[vdW-DF] RhFe2Ti (F-43m): calculated E_g = 0.00 eV
[HSE12] YAsS4 (P-1), 2D form, 2-layer: calculated E_g = 3.00 eV
[rMS-RPBEl] CuYbSb (P63mc) (remark: 4f levels left out): calculated E_g = 0.00 eV
[HSE06 hybrid DFT] Sn4Ir3 (R-3m): calculated E_g = 0.00 eV
[r²SCAN-L] CaY3 (P63/mmc): calculated E_g = 0.00 eV
[r2SCAN meta-GGA] Ta2Mo3 (R-3m), (0001) surface, 9.3 Å film: calculated E_g = 0.00 eV
[HSE06 hybrid DFT] AuPdSc2 (P4/mmm), (110) surface plane, 9.4 Å thick layer: calculated E_g = 0.00 eV
[HISS+SOC] MgZn3Se3Te (R3m), (11-20) surface, 8.2 Å film: calculated E_g = 3.04 eV